r²SCAN with a full core hole run on amorphous form of InGaZnO4, O atom (neighbours Ga at 1.85 Å (which has 5 O), In at 2.08 Å (4 O), In at 2.10 Å (6 O); 3.79 Å from the defect) at an O vacancy (charge 0; the missing O was bonded to 3 In and 1 Ga; nearest metals In at 1.9 Å, In at 2.0 Å, In at 2.5 Å, Ga at 2.5 Å and Ga at 2.9 Å), broadening of 1 eV, energy axis shifted so the ZnO peak matches experiment (remark: not checked against measurements; a learned potential made the glass) finished: maximum cross-section σ_max of the 1st of 4 O K-edge absorption peaks = 1.38 Mb, O K-edge absorption cross section at the 2nd of 4 peaks = 0.59 Mb, peak absorption cross section σ_peak at the oxygen K edge (3rd peak out of 4) = 0.56 Mb, peak absorption cross section σ_peak at the oxygen K edge (4th peak out of 4) = 0.56 Mb
RPBE ΔSCF on r²SCAN+rVV10 geometries run on bare Cu(111), Si atom (in C2H6Si; bonded to 2 C, and to 3 Cu of the surface) of the adsorbed product of the step SiMe3* → SiMe2* + Me* (earlier: SiMe3(NMe2) dissociates at its bond to NMe2), coverage 1.14 per nm² (remark: not checked against measurements; the product may have lower forms) finished: core-level Si 2p3/2 binding-energy shift (relative to Si bonded to N and 3 C in gaseous SiMe3(NMe2), after adding the adsorbate-free surface's work function) = -1.95 eV
rev-vdW-DF2 run on bare Mo(110), ordered monolayer of the alcohol C18H38O (R-OH → RO* + ½ H2, R = octadecyl) (remark: this kind of calculation missed its lab check) finished: packing density with the lowest energy per molecule among 3.58, 4.09 and 4.77 = 3.58 molecules/nm²
PBEsol on r²SCAN geometries run on Ru (space group P63/mmc), Sc on Ru's site at the coherent twin boundary on (10-12) (remark: not checked against measurements; the reference site may not be converged) finished: segregation energy at the smaller site in the fault plane (negative = bound) = 0.067 eV, segregation energy at the lowest-energy site near the fault (negative = bound) = -0.859 eV
PBE0-D3(BJ) run on gaseous Ru(CO)4(NH3) finished: molecular dipole moment = 5.40 D, HOMO eigenvalue = -6.28 eV, theoretical HOMO-LUMO separation = 4.47 eV, ZPVE = 190.1 kJ/mol, molar entropy under standard conditions of pressure, 298 K = 450 J/(mol K), strongest infrared absorption peak, harmonic wavenumber = 2054 cm^-1
DFT-r2SCAN run on ordered Hf0.5Zr0.5O2 (space group P-1, No. 2), Bi_{Hf} defect, alloy with an ordered atomic arrangement finished: Bader charge on Bi for defect charge state q = +1 = 2.65 e, Bader charge on Bi for defect charge state q = -1 = 2.04 e
r²SCAN+rVV10 run on a rearranged form of amorphous Si3N4 with NH2 and NH, after adsorbing 1.7 HF per nm², 1.16 nm² cell (remark: a rebuilt layer, which a real surface needn't reach; from a provisional projection; one patch of a glass that a learned potential made) finished: mean ICOHP for H-N pairs where the added H binds to 1 N = -8.87 eV, ICOBI_avg (H–N) for added H with 1 H–N bonds = 0.87
ωB97X-D3(BJ) run on gaseous pyrazine⁻, doublet, anion of: pyrazine (remark: more diffuse functions might bind the anion more; the ion is at best metastable) finished: C–H bond length = 1.091 angstrom, C–C bond length = 1.370 angstrom, C–N bond length = 1.373 angstrom
r²SCAN+rVV10 run on 2,3-dimethyl-1,3-butadiene adsorbed on α-cristobalite SiO2(101) with 4.9 single silanols per nm², molecular adsorption, coverage 0.61 nm⁻² (remark: this method missed its lab check) finished: adsorption energy, negative when adsorption is favourable = -0.61 eV
DFT-r2SCAN run on m-hafnium oxide, Zr_{Hf}-O_{i} complex, q = +2 (remark: such values missed their lab check, which had only other elements; the frozen core may make Hf's shifts 10 to 20% too large) finished: Hf 4f EB(defective) − EB(pristine) in the initial-state picture for an atom 2.6 Å from the defect centre = 0.75 eV, Hf 4f EB(defective) − EB(pristine) in the initial-state picture for an atom 3.0 Å from the defect centre = 0.43 eV, Hf 4f EB(defective) − EB(pristine) in the initial-state picture for an atom 4.6 Å from the defect centre = 0.58 eV
DD-PBE0 on HSE06 geometries run on diamond cubic silicon, Sb_{Si}-Si_{i} complex, charge 0, spin 1/2, about Cs symmetry, nucleus: Si with 4 Si at 2.29 to 2.44 Å, part of the defect, 3.05 Å from the atom with the most spin finished: Voronoi spin population of the atom = 0.056 electrons
a collision-limit estimate on r²SCAN-D4//PBE0-D3(BJ) run on gas-phase reaction Ni(CO)3(PEt3) → Ni(CO)2(PEt3) + CO (remark: not checked against measurements) finished: log10 of the upper limit to the high-pressure-limit rate constant (s⁻¹) at 200 °C = 1.5, log10 of the upper limit to the high-pressure-limit rate constant (s⁻¹) at 300 °C = 4.6, log10 of the upper limit to the high-pressure-limit rate constant (s⁻¹) at 400 °C = 6.7